First-principles data

## C on Ga's site with added H near the interface of Si3N4 on the polar faces of GaN, interface 1 (Si3N4 on Ga-polar GaN(0001)), 0.5 Å into the GaN
HSE06 hybrid DFT results
remark: one site in one model
total spin magnetization in charge state +1: 1 μB
maximum on-site spin moment from Hirshfeld partitioning, on C, charge state +1: 0.49 μB

## O-vacancy defect near the interface between Al2O3 and Ge(001), depth 0.6 Å in the amorphous Al2O3 from interface 2, the bottom (001) face of Ge against Al2O3, site with 1 Al + 2 Ge neighbours
HSE06 hybrid DFT results
remark: one site in one model
total spin magnetization in charge state -2: 0.00 μB
smallest Ge-Al spacing across the vacancy for defect charge -2: 3.40 Å

## one Se atom on free-standing monolayer h-BN with a four-atom hole (one N and its three neighbours) whose 6 rim atoms are replaced by O, at the transition state for passing through
rev-vdW-DF2 on r2SCAN+rVV10 geometries results
magnetic moment from the integrated net spin density: 2 μB

## N vacancy close to the GaN(1-100)/SiO2 interface, 1.7 Å into the GaN from interface 1, site bonded to 4 Ga
HSE06 hybrid DFT results
remark: one site in one model
total spin magnetization in charge state +3: 0.00 μB
nearest Ga–Ga spacing across the vacancy for q = +3: 3.73 Å

## Nb on Hf's site near the interface of monoclinic HfO2(001) on amorphous SiO2, 1.0 Å into the monoclinic HfO2 from interface 2, at a site bonded to 7 O
HSE06 hybrid DFT results
remark: one site in one model
total spin magnetization in charge state +1: 0.00 μB
shortest bond length of the Nb atom, to O, charge state +1: 1.793 Å
IAO charge of the Nb atom, charge state +1: 1.87 e

## an extra Rh atom in silicon-rich hydrogenated amorphous silicon nitride (SiN:H) with 13% H, charge +1, mean over cells
r2SCAN meta-GGA results
remark: the glass is a bond-switching model
net spin moment at the start of migration: 0.0 μB
distance between Rh and the closest neighboring atom in the initial configuration for migration: 1.62 Å
strain energy of the amorphous host at the initial state of the hop: 4.06 eV

## an O vacancy near the interface of Al2O3 on In0.5Ga0.5As(110), 4.2 Å into the amorphous Al2O3 from interface 2, the lower (110) face of In0.5Ga0.5As against Al2O3, at a site bonded to 3 Al
HSE06 hybrid DFT results
remark: one site in one model
total spin magnetization in charge state +2: 0.00 μB
nearest Al–Al spacing across the vacancy for q = +2: 3.01 Å

## Si vacancy defect near the (111) Si/SiO2 interface, 8.0 Å into the Si from interface 1, Si coordination 4
HSE06 hybrid DFT results
remark: one site in one model
total spin magnetization in charge state +2: 0.00 μB
nearest Si–Si spacing across the vacancy for q = +2: 3.82 Å

## interstitial O near the interface of amorphous HfO2 on amorphous In2O3, 2.9 Å into the amorphous In2O3 from interface 2, bonded to 1 Hf + 2 In at charge +1, bonded to 4 In at charge -2
HSE06 hybrid DFT results
remark: one site in one model; its depth differs with its charge
total spin magnetization in charge state -1: 1 μB
shortest bond length of the O atom, to In, charge state -1: 2.064 Å
IAO charge of the O atom, charge state -1: -0.65 e
maximum on-site spin moment from Hirshfeld partitioning, on O, charge state -1: 0.51 μB

## vacant O site near the boundary between non-crystalline La2O3 and non-crystalline HfO2, site with 3 Hf and 1 La neighbors in amorphous HfO2, 1.3 Å away from interface 1
HSE06 hybrid DFT results
remark: one site in one model
total spin magnetization in charge state -1: 1 μB
smallest Hf-La spacing across the vacancy for defect charge -1: 3.37 Å
maximum on-site spin moment from Hirshfeld partitioning, on Hf, charge state -1: 0.44 μB

## O vacancy close to the GaN(0001)/HfO2 interface, amorphous HfO2 on GaN(000-1) (N face), interface no. 2, 3.5 Å from the interface into the HfO2, site with 4 Hf nearest neighbours
HSE06 hybrid DFT results
remark: one site in one model
total spin magnetization in charge state +2: 0.00 μB
nearest Hf–Hf spacing across the vacancy for q = +2: 3.20 Å

## O_i in the interfacial region of Si2N2O on Si(001), 4.4 Å inside a-Si2N2O from interface 1, Si coordination number 2 (q = 0) and 3 (q = -2)
HSE06 hybrid DFT results
remark: one site in one model
total spin magnetization in charge state 0: 0.00 μB
shortest bond length of the O atom, to Si, charge state 0: 1.575 Å
IAO charge of the O atom, charge state 0: -0.87 e

## O vacancy in the near-interface region of SiO2 on strained Si0.5Ge0.5(001) (matched to Si), z = 0.4 Å into a-SiO2 (z = 0 at interface 1), bonding neighbors: 2 Si
HSE06 hybrid DFT results
remark: one site in one model
total spin magnetization in charge state +1: 1 μB
nearest Si–Si spacing across the vacancy for q = +1: 4.64 Å
maximum on-site spin moment from Hirshfeld partitioning, on Si, charge state +1: 0.56 μB

## O_i near the a-HfO2/a-InGaZn4O7 interface, interface 1, depth 2.4 Å into a-HfO2, CN(Hf) = 3 and CN(O) = 1 for charge +2, CN(Hf) = 4 for charge -2
HSE06 hybrid DFT results
remark: one site in one model; the defect moves or rebonds away from this site
total spin magnetization in charge state -2: 0.00 μB
shortest bond length of the O atom, to Hf, charge state -2: 2.130 Å
IAO charge of the O atom, charge state -2: -0.81 e

## V_O+NH defect near the interface of a-Al2O3 on β-Ga2O3(-201), β-Ga2O3, 1.1 Å from interface 1
HSE06 hybrid DFT results
remark: one site in one model
total spin magnetization in charge state 0: 0.00 μB

## defect complex of an oxygen vacancy and an added nitrogen atom near the a-HfO2/a-Al2O3 heterointerface, within non-crystalline Al2O3, 0.1 Å from interface no. 1
HSE06 hybrid DFT results
remark: one site in one model
total spin magnetization in charge state +3: 0.00 μB
shortest bond length of the N atom, to O, charge state +3: 1.224 Å
IAO charge of the N atom, charge state +3: -0.06 e